Calculated properties

- unimolecular gas-phase decomposition of Mo(OAc)2 to Mo(OAc) + OAc: B2GP-PLYP-D3(BJ)//ωB97X-D3(BJ) (remark: not checked against measurements) 0 K bond dissociation energy 5.54 eV
- gas-phase dissociation ZnEt(OSiH3) → Zn(OSiH3) + C2H5: PBE0-D3(BJ)//ωB97X-D3(BJ) (remark: not checked against measurements) 0 K bond dissociation energy 2.89 eV
- gas-phase dissociation SiH3(StBu) → SiH3 + StBu: ωB97M-V//ωB97X-D3(BJ) (remark: not checked against measurements) 0 K bond dissociation energy 3.65 eV
- gas-phase dissociation InH2(iPr) → InH2 + iPr: ωB97M-V//ωB97X-D3(BJ) (remark: not checked against measurements) 0 K bond dissociation energy 2.30 eV
- gas-phase dissociation PhNMe2 → Ph + NMe2, parent molecule: N,N-dimethylaniline: ωB97M-V//ωB97X-D3(BJ) (remark: not checked against measurements) 0 K bond dissociation energy 4.01 eV
- the gas-phase dissociation ZrCl3(O2CH) → ZrCl3 + O2CH: ωB97M-V//ωB97X-D3(BJ) (remark: not checked against measurements) 0 K bond dissociation energy 5.29 eV
- unimolecular gas-phase decomposition of C3F6 to C2F3 + CF3, parent molecule: hexafluoropropene: ωB97M-V//ωB97X-D3(BJ) (remark: not checked against measurements) 0 K bond dissociation energy 4.78 eV
- gas-phase dissociation Mn(MeCp)(CO)2 → Mn(MeCp)(CO) + CO: ωB97M-V//ωB97X-D3(BJ) (remark: not checked against measurements; a ground state's spin is unsure) 0 K bond dissociation energy 0.98 eV
- unimolecular gas-phase decomposition of Ta(SH)4 to Ta(SH)3 + SH: CCSD(T)//ωB97X-D3(BJ) (remark: not checked against measurements; a ground state's spin is unsure) 0 K bond dissociation energy 3.62 eV
- cleavage of the SF3Cl–F bond in gas-phase SF4Cl: r²SCAN-D4//ωB97X-D3(BJ) (remark: not checked against measurements) 0 K bond dissociation energy 2.18 eV
- cleavage of the MoHF3–H bond in gas-phase MoH2F3: CCSD(T)//ωB97X-D3(BJ) (remark: not checked against measurements) 0 K bond dissociation energy 1.77 eV
- the gas-phase dissociation SiF3(NH3) → SiF3 + NH3: PBE0-D3(BJ)//ωB97X-D3(BJ) (remark: not checked against measurements) 0 K bond dissociation energy 0.50 eV
- gas-phase dissociation MoCpF → MoCp + F: r²SCAN-D4//ωB97X-D3(BJ) (remark: not checked against measurements) 0 K bond dissociation energy 6.48 eV
- gas-phase dissociation n-C4F9 → C2F5 + C2F4, parent molecule: nonafluorobutyl radical: ωB97M-V//ωB97X-D3(BJ) (remark: not checked against measurements) 0 K bond dissociation energy 1.57 eV
- gas-phase dissociation WO2(OH)(OtBu) → WO2(OH) + OtBu: r²SCAN-D4//ωB97X-D3(BJ) (remark: not checked against measurements) 0 K bond dissociation energy 4.79 eV
- the gas-phase dissociation Mo(CO)2(PF3) → Mo(CO)(PF3) + CO: r²SCAN-D4//ωB97X-D3(BJ) (remark: not checked against measurements; a ground state's spin is unsure) 0 K bond dissociation energy 2.90 eV
- gas-phase dissociation Hdmpd → dmpd + H, parent molecule: 2,4-dimethyl-1,3-pentadiene, dmpd: 2,4-dimethylpentadienyl radical: ωB97M-V//ωB97X-D3(BJ) (remark: not checked against measurements) 0 K bond dissociation energy 3.56 eV
- gas-phase dissociation GeCl(NMe2)2 → Ge(NMe2)2 + Cl: PBE0-D3(BJ)//ωB97X-D3(BJ) (remark: not checked against measurements) 0 K bond dissociation energy 2.34 eV
- cleavage of the Ge(SiCl3)Cl2–Cl bond in gas-phase Ge(SiCl3)Cl3: B2GP-PLYP-D3(BJ)//ωB97X-D3(BJ) (remark: not checked against measurements) 0 K bond dissociation energy 3.82 eV
- gas-phase dissociation MoCl(NCMe) → MoCl + MeCN, NCMe: acetonitrile: ωB97M-V//ωB97X-D3(BJ) (remark: not checked against measurements; a ground state's spin is unsure) 0 K bond dissociation energy 1.32 eV
- cleavage of the AuCl2–Cl bond in gas-phase AuCl3: B2GP-PLYP-D3(BJ)//ωB97X-D3(BJ) (remark: not checked against measurements) 0 K bond dissociation energy 1.29 eV
- cleavage of the Sn(NH2)3–H bond in gas-phase SnH(NH2)3: PBE0-D3(BJ)//ωB97X-D3(BJ) (remark: not checked against measurements) 0 K bond dissociation energy 2.81 eV
- gas-phase dissociation HNEt2 → CH3CH2NHCH2CH2 + H, parent molecule: diethylamine: PBE0-D3(BJ)//ωB97X-D3(BJ) (remark: not checked against measurements) 0 K bond dissociation energy 4.15 eV
- the gas-phase dissociation HfCpBr3 → HfBr3 + Cp: ωB97M-V//ωB97X-D3(BJ) (remark: not checked against measurements) 0 K bond dissociation energy 4.59 eV